Calculated properties

Task: estimate the r²SCAN result for Fe₆CoRh₅ in Immm.
Answer: maximum local moment m_max 3.38 μ_B, saturation magnetization 1.99 T, unsigned degree of spin polarisation at E_F 77 % and energy of the lowest non-ferromagnetic order relative to the ferromagnetic state 93 meV per magnetic atom

Task: estimate the r2SCAN+rVV10 result for Fe₄S₃ in P4/nmm.
Answer: total magnetic moment per atom 0.00 μB/atom

Q: What does r²SCAN give for NaLi₃Hg₂O₄ in Pm?
A: The bulk elastic modulus is 37 GPa.

Q: What does GGA-PBEsol give for Nb₅Mn₄Pd in C2/m?
A: The total magnetic moment per atom is 0.00 μB/atom.

Q: What does r²SCAN give for Ba₂O(O₂) in C2/m?
A: The calculated minimum direct band gap is 3.19 eV.

Task: estimate the r2SCAN+rVV10 result for Pt₂Se in R3̄m.
Answer: volume per atom 19.1 A^3/atom

Task: estimate the r2SCAN+rVV10 result for Mn₂InTiTe₅ in Cmcm.
Answer: volume per atom 26.6 A^3/atom

Task: estimate the r2SCAN+rVV10 result for ZrAs₂Se₅ in C2.
Answer: total magnetic moment per atom 0.00 μB/atom

Q: What does r2SCAN+rVV10 give for Rb2LiSc3S6 in P-3m1?
A: The total magnetic moment per atom is 0.00 μB/atom.

Q: What does r²SCAN give for Sc2TiAl in Cmcm (remark: the magnetic order is undecided)?
A: The total magnetic moment per atom is 0.52 μB/atom.

Task: estimate the r²SCAN result for Ta₂V₆Ru₁₆ZnGe₇ in Fm3̄m.
Answer: bulk elastic modulus 252 GPa

Task: estimate the r2SCAN+U+rVV10 result for Cu₃PtO₄ in Pmna.
Answer: calculated band gap E_g 1.16 eV

Task: estimate the r2SCAN+U result for Na2CuCoF7 in C2/c.
Answer: decomposition energy (negative if stable) 4 meV per atom

Task: estimate the GGA-PBEsol result for Re₃Co(110) surface in Pm3̄n (no spin).
Answer: work function Φ 4.75 eV

Q: What does r²SCAN give for Ta₃Mn₂GaN in Fd3̄m?
A: The mass per unit volume is 12.80 g/cm^3, the decomposition energy (negative if stable) is -16 meV per atom, the atomisation energy per atom is 6.01 eV atom⁻¹ and the total DOS at the Fermi energy is 0.54 per eV per atom.

Task: estimate the r²SCAN result for Sr₅C₂Te in P6̄m2 (remark: the magnetic order is undecided).
Answer: total magnetic moment per atom 0.12 μB/atom